DFT results

1. polar Pca2₁ phase of Hf0.5Zr0.5O2 with 3.12 cat.% Sr and compensating vacancies on 1.56% of O sites, clamped to the polar phase's (111) plane at +2% biaxial strain, in its own lowest orientation, one quasi-random Zr16Hf15SrO63 cell: PBEsol (remark: not checked against measurements) total energy relative to the ferroelectric orthorhombic (Pca2_1) film 0.0 meV per formula unit
2. hydroxylated α-Al2O3(0001) (5.1 nm⁻² terminal OH, 5.1 nm⁻² bridging OH), etch step *Al + *OH + HI(g) → *Al-I + H2O(g) (HI turning OH into H2O), 1.37 nm² cell: RPBE//r2SCAN+rVV10 (remark: not checked against measurements) relative energy of the separated products (separated reactants = 0) -0.13 eV, ΔE (separated reactants → adsorbed products) -0.22 eV, desorption energy E_des of the volatile product 0.09 eV